NaCaP3O9 (P-1): calculated and measured properties

Density. Calculations give 2.91 g/cm³ with r²SCAN+rVV10 and 2.86 g/cm³ with r2SCAN. Measurements give 2.865 g/cm³ (triclinic, crystalline polyphosphate fibre).